We ran r²SCAN ΔSCF on r²SCAN+rVV10 geometries on a surface Ti atom (bonded to 5 O, and to S of the adsorbate; 1.6 Å below the adsorbate-free surface's top heavy atom) beside intact adsorbed HexSH on hydroxyl-covered anatase TiO2(001) with a terminal OH density of 4.7 × 10¹⁴ cm⁻² (adsorbate coverage of 0.78 per nm²) (remark: its lab check passed, but had no case like this; the real surface's full reconstruction is left out; less sure for a transition metal in a compound) and found that its Ti 2p3/2 chemical shift referenced to the substrate's own Ti 2p3/2 line is -0.18 eV, its initial-state contribution to the Ti 2p3/2 core-level shift relative to the substrate peak is -0.25 eV and its final-state term of ΔEB(Ti 2p3/2) relative to the substrate peak is 0.07 eV.
When a surface Ti atom (bonded to 7 Si, and to N of the adsorbate; 0.3 Å above the adsorbate-free surface's top heavy atom) beside intact adsorbed W(NtBu)2(NMe2)2 on bare C54-phase TiSi2(001) (adsorbate coverage of 0.64 per nm²) is calculated with r²SCAN ΔSCF on r²SCAN+rVV10 geometries (remark: its lab check passed, but had no case like this; the thin slab distorts; the surface is metastable, as it has a lower form; partly dissociated, with a bond stretched by over 18%; a bond of the surface opens), the Ti 2p3/2 chemical shift referenced to the substrate's own Ti 2p3/2 line is 0.80 eV, the initial-state contribution to the Ti 2p3/2 core-level shift relative to the substrate peak is 0.91 eV and the final-state term of ΔEB(Ti 2p3/2) relative to the substrate peak is -0.11 eV.
When a surface Ti atom (bonded to 5 N, and to I of the adsorbate; level with the adsorbate-free surface's top heavy atom) beside reacted HI (split into I (on Ti) and H (on Ti)) on clean (100)-oriented TiN surface (adsorbate coverage of 0.86 per nm²) is calculated with PBEsol ΔSCF on r²SCAN+rVV10 geometries (remark: its lab check passed, but had no case like this; other products may be lower), the Ti 2p3/2 chemical shift referenced to the substrate's own Ti 2p3/2 line is 0.27 eV.
When a Ti atom (in I3Ti; bonded to 3 I, and to 2 O of the surface) of reacted TiI4 (split into I3Ti (on Hf and O) and I (on Hf)) on bare monoclinic HfO2(-111) (coverage 0.76 per nm²) is calculated with HSE06 ΔSCF on r²SCAN+rVV10 geometries (remark: not checked against measurements; other products may be lower; less sure, as electrons probably drifted into a level that the hole pulls down; less sure for a transition metal in a compound), the core-level Ti 2p3/2 binding-energy shift (relative to Ti bonded to 4 I in gaseous titanium tetraiodide) is -0.67 eV.